When ordered Mg0.5Zn0.5O (Cm, No. 8) (ordered, space group Cm) is calculated with rigid-ion Morse (force field), the energy relative to the Pm ordering is -0.137 meV/atom.
When ordered Ga0.5Al0.5N (Pmc2_1, No. 26) is calculated with DFT-LDA, the energy relative to the Pm ordering is 0.036 meV/atom.
We ran PET-MAD-S 1.6 (machine-learned potential) on Ge4Se3S (Pc) (remark: doubtful: it includes the strain energy of another functional's geometry) and found that its energy relative to the Pm ordering is -0.653 meV/atom.